{"compound": "H2O-based thermal ALD of ruthenium from [Ru(acac)2(CO)2] on Ru(10-11)", "system": "doses: 10 Pa for 2 s then 100 Pa for 10 s, with 5 s purges, acac: acetylacetonate", "method": "a mean-field microkinetic model on rev-vdW-DF2 (worse than guessing on published processes)", "remark": "this model missed its lab check; the precursor already loosens a ligand as it lands; the model has no sink for the precursor's carbon, so any that stays limits growth; rests on which adsorbates are assumed to crowd each other; the precursor may go on decomposing, so the real window may end far lower; the film may be impure", "ALD window lower temperature limit, 50–400 °C scan [°C]": 250}